{"formula": "silver cluster (n = 3) on a bare RuO2(110) substrate", "case": "unreacted with the surface", "xc": "RPBE", "remark": "the same calculation in r2SCAN+rVV10 missed its lab check; the slab's magnetism may be an artefact", "energy of the heaped or upright form less the flat-lying form [eV]": -0.30}
{"formula": "adsorbed Zn6 cluster on fully H-capped 4H-SiC(0001) (one Si–H bond per top-layer Si)", "case": "unreacted with the surface", "xc": "r2SCAN+rVV10", "remark": "this method missed its lab check; a larger cell may hold a lower, longer shape", "energy of the heaped or upright form less the flat-lying form [eV]": -0.02}
{"formula": "a 6-atom Fe cluster on Cu(100)", "case": "unreacted with the surface", "xc": "RPBE", "remark": "the same calculation in r2SCAN+rVV10 missed its lab check; rests on an intact structure that is metastable against reacting with the surface", "energy of the heaped or upright form less the flat-lying form [eV]": 0.09}
{"formula": "m-HfO2(-111)-supported Mg_4 cluster (bare support)", "case": "unreacted with the surface", "xc": "PBEsol", "remark": "the same calculation in r2SCAN+rVV10 missed its lab check; the flat form isn't level", "energy of the heaped or upright form less the flat-lying form [eV]": 0.21}
{"formula": "m-ZrO2(-111)-supported Rh_3 cluster (bare support)", "case": "unreacted with the surface", "xc": "r2SCAN+rVV10", "remark": "this method missed its lab check", "energy of the heaped or upright form less the flat-lying form [eV]": 0.29}
{"formula": "a 4-atom Bi cluster on bare TaC(100)", "case": "unreacted with the surface", "xc": "r2SCAN+rVV10", "remark": "this method missed its lab check", "energy of the heaped or upright form less the flat-lying form [eV]": 1.00}
{"formula": "tungsten cluster (n = 6) on a bare NiAl(110) substrate", "case": "unreacted with the surface", "xc": "RPBE", "remark": "the same calculation in r2SCAN+rVV10 missed its lab check; a larger cell may hold a lower, longer shape", "energy of the heaped or upright form less the flat-lying form [eV]": -0.03}
{"formula": "Zn_2 on clean tetragonal W2N(001) (β-Mo2N structure)", "case": "unreacted with the surface", "xc": "RPBE", "remark": "the same calculation in r2SCAN+rVV10 missed its lab check; the surface is metastable, as it has a lower form", "energy of the heaped or upright form less the flat-lying form [eV]": 0.44}
{"formula": "a 5-atom Zn cluster on bare rutile TiO2(110)", "case": "unreacted with the surface", "xc": "r2SCAN+rVV10", "remark": "this method missed its lab check; depends on the slab's thickness; the flat form isn't level", "energy of the heaped or upright form less the flat-lying form [eV]": 0.07}
{"formula": "6-atom Ru cluster on CH3-terminated Si(111), with one CH3 per top-layer Si atom", "case": "unreacted with the surface", "xc": "HSE06+D3(BJ)//r2SCAN+rVV10", "remark": "the same calculation in r2SCAN+rVV10 missed its lab check; may include a change of the surface itself; an atom lies within the surface; the lowest form lies wholly beneath the top layer; the program warned about an electronic state; the flat form isn't level", "energy of the heaped or upright form less the flat-lying form [eV]": 0.94}
{"formula": "Ru_3 cluster on α-cristobalite SiO2(101) (2.4 OSiMe3/nm², 2.4 OH/nm²)", "case": "unreacted with the surface", "xc": "rev-vdW-DF2", "remark": "the same calculation in r2SCAN+rVV10 missed its lab check; may include a change of the surface itself; an atom lies within the surface; rests on an intact structure that is metastable against reacting with the surface; the flat form isn't level", "energy of the heaped or upright form less the flat-lying form [eV]": -0.01}
{"formula": "indium cluster (n = 3) on a bare RuAl(110) substrate", "case": "unreacted with the surface", "xc": "r2SCAN+rVV10", "remark": "this method missed its lab check; the program warned about an electronic state; the slab's magnetism may be an artefact", "energy of the heaped or upright form less the flat-lying form [eV]": 1.42}
{"formula": "antimony cluster (n = 4) on a bare InP(110) substrate", "case": "unreacted with the surface", "xc": "rev-vdW-DF2", "remark": "the same calculation in r2SCAN+rVV10 missed its lab check", "energy of the heaped or upright form less the flat-lying form [eV]": 0.41}
{"formula": "Zn4 adsorbed on single-layer 1T-PtSe2", "case": "unreacted with the surface", "xc": "PBEsol", "remark": "the same calculation in r2SCAN+rVV10 missed its lab check; the flat form isn't level", "energy of the heaped or upright form less the flat-lying form [eV]": 0.20}
{"formula": "6-atom Re cluster on bare β-Si3N4(0001)", "case": "unreacted with the surface", "xc": "r2SCAN+rVV10", "remark": "this method missed its lab check; the surface is metastable, as it has a lower form", "energy of the heaped or upright form less the flat-lying form [eV]": -0.68}
{"formula": "bismuth cluster (n = 4) on a bare GaN(10-10) substrate", "case": "unreacted with the surface", "xc": "r2SCAN+rVV10", "remark": "this method missed its lab check", "energy of the heaped or upright form less the flat-lying form [eV]": 0.97}